According to r2SCAN+rVV10, Al1 At5 Y4 (space group #12) has an Y 4d PDOS at EF (states/eV/Y atom) of 0.88, an Al 3p PDOS at EF (states/eV/Al atom) of 0.15 and an At 6p PDOS at EF (states/eV/At atom) of 0.041.